RPBE predicts that AgBi2Te4 in R-3m (remark: on (0001)) has a PZC (RPBE) of 0.30 V and an electrochemical double layer capacitance per unit area at the RPBE level of 16.2 μF/cm².

RPBE predicts that Bi3Sb2Br2 in R-3m (remark: on (0001)) has a PZC (RPBE) of 0.14 V and an electrochemical double layer capacitance per unit area at the RPBE level of 13.3 μF/cm².

RPBE predicts that Mn3Pd2 in Cmcm (remark: on (001)) has a PZC (RPBE) of -0.45 V and an electrochemical double layer capacitance per unit area at the RPBE level of 23.1 μF/cm².

RPBE predicts that PtTe in R-3m (remark: on (0001)) has a PZC (RPBE) of -0.52 V and an electrochemical double layer capacitance per unit area at the RPBE level of 14.0 μF/cm².

RPBE predicts that L11 PtCu in R-3m (remark: on (0001)) has a PZC (RPBE) of 0.29 V and an electrochemical double layer capacitance per unit area at the RPBE level of 16.0 μF/cm².

RPBE gives MnCo in P4/mmm (remark: on (001)) a PZC (RPBE) of -1.34 V and an electrochemical double layer capacitance per unit area at the RPBE level of 19.3 μF/cm².